* the reaction Nb(CH3NCH2)* → Nb* + CH3NCH2* on Si-terminated NbSi2(10-12): rev-vdW-DF2 (remark: the surface itself rearranges) d_TS(Nb-N), breaking bond 2.58 angstrom, transition-state imaginary-mode wavenumber with immobile slab atoms, sign dropped 189 1/cm, net Bader charge on the adsorbate in the activated complex -0.48 e, zero-point vibrational energy correction to the forward reaction barrier -0.03 eV